Computed values

1. rhombohedral AlGaInO6Sc in R3, no. 146, Zn dopant on an Al site, 1 of 4 replaced: HSEsol computed widest gap near the Fermi level 4.245 eV, computed gap between filled and empty levels 0.000 eV, net spin moment of the cell 1 μB, largest spin moment on one atom 0.150 μB
2. TiTaSi2 in P-6m2: PET-OMAD-S (machine-learned potential) volume 15.1 Å³/atom